First-principles data

When a pair made of Hf-site Zr and O-site F (ZrHf–FO) in HfO$_{2}$ [Pca2$_{1}$] (lowest formation energy configuration for each q) is calculated with DD-r²SCAN (remark: not checked against measurements), the donor level (+1/0) above E$_{v}$ is 5.77 eV, the dε(+1/0)/dP, referenced to the VBM is 18 meV/GPa and the pressure coefficient of the energy separation from the (+1/0) level up to the CBM is -7 meV/GPa.

We ran r²SCAN molecular dynamics on a recoiling Mo atom in MoS2 (2H polytype, bonded to 6 S, 150-atom cell at 0 K, at r2SCAN+rVV10's lattice, kicked about 3° off [0001], 48° from pointing at a bonded neighbour, on a line that passes 0.2 Å from the S atom 4.7 Å ahead, one trajectory after a recoil of 15.7 eV) and found that its primary knock-on atom (PKA) kinetic energy E$_{k}$ at a simulation time of 70.31 fs is 2.80 eV, its primary knock-on atom (PKA) kinetic energy E$_{k}$ at a simulation time of 101.7 fs is 0.41 eV, its primary knock-on atom (PKA) kinetic energy E$_{k}$ at a simulation time of 152.68 fs is 0.41 eV, its primary knock-on atom (PKA) kinetic energy E$_{k}$ at a simulation time of 226.99 fs is 0.09 eV and its primary knock-on atom (PKA) kinetic energy E$_{k}$ at a simulation time of 343.77 fs is 0.05 eV.

We ran harmonic transition-state theory on optB88-vdW//rev-vdW-DF2 on the splitting of surface-bound MoBr$_{4}$ into adsorbed MoBr$_{3}$ and one bromine adatom on the silicon-terminated (110) face of Mo$_{3}$Si precovered with 7.4 chlorine atoms per square nanometer (surface cell area 1.35 nm²) (remark: the same calculation in rev-vdW-DF2 missed its lab check on clean surfaces' barriers; the layer rearranges into a higher form than its reference, and a lower one may exist; may be too fast, as any rise to the separated fragments isn't counted) and found that its log10 of the rate constant of the forward reaction in s⁻¹ at 200 °C is 8.5, its log10 of the rate constant of the forward reaction in s⁻¹ at 300 °C is 9.1 and its log10 of the rate constant of the forward reaction in s⁻¹ at 400 °C is 9.6.

We ran DD-r²SCAN on a pair made of O-site N and Al-site Mg (NO–MgAl) in rhombohedral perovskite AlLaO$_{3}$ (lowest formation energy configuration for each q) (remark: rough, as the host's stress is far from linear; not checked against measurements) and found that its relaxation volume in charge state +4 with the Fermi level at the valence band maximum is 21.6 Å³, its relaxation volume for q = +4, E$_{F}$ at the CBM is 16.3 Å³, its linear strain dependence of the formation energy under in-plane biaxial tension on (001), defect charge +4, Fermi level pinned at the valence band edge is -323 meV/%, its strain sensitivity of the defect formation energy under [100] uniaxial tensile stress, signed minimum over orientations (q = +4, Fermi level at VBM) is -185 meV/% and its upper limit over orientations of the formation energy vs. tensile strain slope, uniaxial stress along [100], charge +4, Fermi energy at the valence band edge is 107 meV/%.